## calcium protactinium antimonide (CaPaSb2) (P4/mmm, tetragonal)
r2SCAN results
shear modulus μ: 33 GPa
Young's modulus: 84 GPa

## NaBC (P$\bar{6}$m2), (0001)-oriented surface
r2SCAN results
work function: 2.99 eV

## GaNiSi (R$\bar{3}$m)
r2SCAN results
calculated bandgap: 0.00 eV

## RuY$_{3}$Si$_{3}$ (C2/m)
r2SCAN results
remark: the magnetic order is undecided
largest local moment: 0.09 Bohr magnetons
magnetization: 0.04 T
magnitude of the spin polarization at the Fermi level: 42 %
magnetic energy difference ΔE = E$_{other}$ − E$_{FM}$ (lowest-energy other order): 2 meV per magnetic atom

## Al$_{2}$CuLiS$_{4}$ (I$\bar{4}$)
HSE06 results
calculated bandgap: 3.62 eV

## TiCaN$_{2}$ (Pmmn)
r2SCAN results
bulk modulus K: 131 GPa

## MnAl5F18 (P-1)
r2SCAN0 results
calculated bandgap: 5.03 eV

## Zn$_{2}$CuNi$_{12}$Ta (I4/mmm)
r2SCAN results
formation energy from the elements: -0.14 eV/atom

## sodium metasilicate (Cmc2$_{1}$)
r2SCAN results
net spin moment: 0.00 μB/atom

## WCoSi (Pnma)
r2SCAN results
bulk modulus K: 274 GPa

## Sn$_{15}$Zn$_{16}$TeO$_{48}$ (P1)
r2SCANh results
net spin moment: 0.00 μB/atom

## Rh$_{2}$SiSb (P2$_{1}$/m), (102)-oriented surface
PBEsol results
surface formation energy: 1.49 J/m^2

## Ni$_{2}$Hg$_{2}$O$_{7}$ (Fd$\bar{3}$m)
r2SCAN results
ρ$_{calc}$: 8.92 g/cm³
energy relative to competing phases: 147 meV per atom
cohesive energy E$_{c}$: 3.23 eV/atom
density of states at the Fermi level: 0.34 per eV per atom

## SbB$_{3}$N$_{3}$Cl$_{3}$ (P2$_{1}$)
HSE06 results
calculated bandgap: 3.48 eV

## Os$_{4}$Ru$_{4}$WTi$_{4}$Sc$_{3}$ (Fm$\bar{3}$m), (331)-oriented surface
r2SCAN results
surface formation energy: 2.89 J/m^2

## Hf$_{2}$HS (P4/nmm)
r2SCAN+rVV10 results
volume per atom: 15.0 Å^3/atom

## Li2GdScNb20O32 (P1)
r2SCAN results
shear modulus μ: 49 GPa
Young's modulus: 126 GPa

## ThP2S6 (P42/m)
HSE06 results
calculated bandgap: 3.50 eV

## K$_{5}$As$_{4}$ (P$\bar{1}$)
r2SCAN+rVV10 results
ρ$_{calc}$: 2.66 g/cm³
energy relative to competing phases: 92 meV per atom
cohesive energy E$_{c}$: 2.37 eV/atom
density of states at the Fermi level: 0.12 per eV per atom

## MgRb$_{2}$O$_{2}$ (Ibam)
r2SCAN+rVV10 results
net spin moment: 0.00 μB/atom

## AlGaGd$_{2}$O$_{6}$ (P2$_{1}$/c)
HSE06 results
formation energy from the elements: -3.08 eV/atom

## BiY$_{2}$O$_{2}$ (I4/mmm)
r2SCAN+rVV10 results
bulk modulus K: 79 GPa

## Pt$_{2}$Ta (Cmcm), (150)-oriented surface
r2SCAN results
surface formation energy: 2.37 J/m^2

## MnIn23As8Se23Br (Cm)
r2SCAN+rVV10 results
shear modulus μ: 17 GPa
Young's modulus: 42 GPa